We ran optB88-vdW//rev-vdW-DF2 on the cleavage of CH3CHCHC(CH3)O* into CH3CCHC(CH3)O* and H* on Al/Cu-terminated η2-CuAl(001) (setting with b shortest and a longest) (remark: the same calculation in rev-vdW-DF2 missed its lab check) and found that its transition-state energy relative to the adsorbed reactant is 1.44 eV and its Ea,app (from the gas-phase reactant) is -1.54 eV.
When a Zn atom (bonded to 4 O; 2.97 Å from the defect) at interstitial H (charge +1; as a hydroxyl; nearest metals Zn at 2.5 Å, Zn at 2.6 Å, Zn at 2.6 Å, Zn at 2.7 Å and Zn at 2.9 Å) in amorphous ternary oxide containing indium and zinc in a mole ratio of 1 to 2 is calculated with LAK on r2SCAN geometries (remark: such values missed their lab check; a learned potential made the glass), the C_Q(⁶⁷Zn) is 17.1 MHz.
We ran ωB97M-V/SMD//B3LYP-D4 on the aqueous cleavage of the Si-C bond of Si(OH)3-CH3 (a cluster model of a low-k organosilicate) by F⁻ (2 further explicit waters, etchant at 1 mol/L, associative path) (remark: this method missed its lab check; the change with temperature is unreliable) and found that its activation free energy at 80 °C (largest rise from the reactants or any earlier minimum) is 154.4 kJ/mol and its lg(k/s⁻¹) per bond from Eyring theory at 80 °C and c(etchant) = 1 mol/L is -10.0.
We ran HSE06 on r2SCAN geometries on an O atom (bonded to 2 Ga and 1 Zn; 2.79 Å from the defect) at an O vacancy holding one H (charge -1; as H on metal; the missing O was bonded to 3 Ga; nearest metals Ga at 1.8 Å, Ga at 1.8 Å, Ga at 2.5 Å, Ga at 3.4 Å and Ga at 3.7 Å) in amorphous Ga-Zn oxide (Ga:Zn = 5:1) (remark: such values missed their lab check; a learned potential made the glass; metals trap two of the electrons) and found that its ¹⁷O quadrupole coupling constant (C_Q) is 6.09 MHz.
We ran ωB97M-V/SMD//B3LYP-D4 on the initial intermediate of acidic (H3O⁺) hydrolysis of the Si-N bond in the silicon nitride cluster SiF3-N(SiH3)2 in water (1 further explicit water, etchant at 1 mol/L, associative path; at this point: adduct) and found that its WBI of the Si–N bond to the leaving group is 0.79, its IAO partial charge of the central Si is 2.00 e, its intrinsic atomic orbital (IAO) charge of the departing nitrogen is -1.35 e and its WBI(Si–O, new bond) is 0.34.
We ran ωB97M-V//ωB97X-D3(BJ) on the gas-phase dissociation BMe2(dmp)⁺ → BMe2⁺ + dmp (dmp: 3-dimethylaminopropyl) (remark: not checked against measurements) and found that its ΔE_diss(0 K) is 3.03 eV.
When the recoil ejection of SiF(OH) from the surface of α-cristobalite SiO2(101) with 4.9 F per nm², after adding 0.6 HF per nm² (single trajectory, recoil energy 17.18 eV, whole SiF(OH) group kicked along the outward surface normal, 2 Si–O bonds to the surface, group's Si atom 1.47 Å below the topmost atom, 1.63 nm² cell, 0 K) is calculated with r2SCAN molecular dynamics, the ejection angle from the surface normal as the SiFO(OH) clears the surface is 38 deg, the lateral kinetic energy of SiFO(OH) as it clears the surface is 0.49 eV, the internal (rotational + vibrational) kinetic energy of the ejected SiFO(OH) as it comes clear is 1.42 eV, the slab kinetic energy as SiFO(OH) clears the surface is 3.64 eV and the Δr_max of the slab atoms as the ejected SiFO(OH) comes clear is 0.71 angstrom.
We ran r2SCAN+rVV10 on rescaled r2SCAN geometries on Cl_i in hafnium diboride [P6/mmm, #191] (1 bar Cl2 atmosphere, in the absence of compound formation) (remark: not checked against measurements) and found that its log₁₀ ceq (dissolved Cl atoms per host atom, T = 100 °C) is -170.7, its log₁₀ ceq (dissolved Cl atoms per host atom, T = 400 °C) is -96.9 and its log₁₀ ceq (dissolved Cl atoms per host atom, T = 800 °C) is -62.6.
When an ordered monolayer of the phosphonic acid C11H23O3P (R-PO(OH)2 → RPO3H* + H*, R = undec-10-enyl, H* on a surface anion) on bare monoclinic WO3(001) is calculated with r2SCAN+rVV10 on rev-vdW-DF2 geometries (remark: not checked against measurements; a small difference, which magnifies errors; at one density or more, protons moved, so the layer isn't quite the equation's product), the reaction energy ΔEr per molecule inserted into the monolayer (from 1.84 to 3.69 molecules/nm², negative if downhill) is -2.8 eV.
We ran ωB97M-V//ωB97X-D3(BJ) on the homogeneous gas-phase protolytic reaction between Hf(OH)I3 and H2O producing Hf(OH)2I2 and HI (remark: this method missed its lab check on activation energies) and found that its ΔH‡ (298 K, singlet path, vs. separated reactants) is 18.5 kJ/mol.
We ran ωB97X-D3(BJ) on the gas-phase protolysis MoHCp(CO)3 + HCl → MoHCl(CO)3 + CpH and found that its length of the new molybdenum–chlorine bond in the first reaction product is 2.29 angstrom, its Mo–Cl Mayer bond order in the first product (new bond) is 0.92, its Hirshfeld charge q(Mo) in the first product is 0.42 e, its d(H–C) of the new bond in the second product is 1.11 angstrom and its MBO of the newly formed H–C bond in product 2 is 0.92.
When an O-vacancy defect near the HfO2(100) (orthorhombic)/Al2O3 (amorphous) interface (orthorhombic HfO2, 5.8 Å from interface 2, Hf CN = 3) is calculated with HSE06 (remark: one site in one model; this method missed its lab check), the isotropic 177Hf hyperfine splitting constant of the atom bearing the most spin density, in the -1 charge state is -32.3 MHz.
We ran r2SCAN on HSE06 geometries on Be_Ga-V_O in monoclinic gallium oxide (q = 0, S = 1/2, Ga site (4 O neighbors, d_avg = 1.84 Å) and O site (3 Ga neighbors, d_avg = 1.91 Å), near-Cs symmetry) (remark: this charge is never the stable one) and found that its combined contribution of all beryllium atoms to the net spin magnetisation is 0.03 electrons, its combined contribution of all gallium atoms to the net spin magnetisation is 0.55 electrons and its combined contribution of all oxygen atoms to the net spin magnetisation is 0.42 electrons.
When an O atom (of a hydroxyl; neighbours Zn at 2.01 Å (which has 4 O), In at 2.17 Å (5 O); H at 0.968 Å; 0.97 Å from the defect) at interstitial H (charge +1; as a hydroxyl; nearest metals Zn at 2.4 Å, In at 2.7 Å, In at 2.8 Å, In at 3.0 Å and In at 3.5 Å) in amorphous ternary oxide containing indium and zinc in a mole ratio of 5 to 1 is calculated with HSE06 ΔSCF on r2SCAN geometries (remark: a learned potential made the glass; without the cell's charged background, about 0.2 eV higher per unit of positive charge), the O 1s binding energy relative to the average for oxygen in the defect-free film is 1.25 eV.
When W on Si's site at the Si core of the Lomer edge dislocation in SiC [F-43m] (Burgers vector 1/2⟨110⟩, line along ⟨110⟩, glide plane (001), core structure: 5/7 ring, one defect per 12.3 Å of line) is calculated with r2SCAN (remark: this method missed its lab check in Si; the crystal between the cell's cores is strongly sheared), the binding energy to the dislocation (positive = attractive) at a Fermi level 0.34 eV above the VBM is 1.40 eV and the binding energy to the dislocation (positive = attractive) at a Fermi level 1.66 eV above the VBM is 1.50 eV.
We ran r2SCAN on interstitial Ir in amorphous La2Si2O7 (defect charge +3, EF at mid-gap, mean over cells (lowest-energy site in each)) (remark: not checked against measurements; a learned potential made the glass) and found that its E_sol (ref. bulk Ir) is 4.67 eV and its E_sol vs. isolated Ir atom is -2.43 eV.